DFT results

When the band of the bend of OH bonded to Si (mixed with the Si-O stretch of OH bonded to Si; motion of the slab's own bonds; 2 modes per cell) at the reacting site before the step O-H* + SiMe3(NC4H8) → O-SiMe2(NC4H8)* + CH4 on low-cristobalite SiO2(101) (single-silanol coverage: 4.9 nm⁻²) (1.6 nm² cell) is calculated with PBEsol (remark: not checked against measurements), the infrared intensity (per cell, field normal to the surface) is 30 km/mol.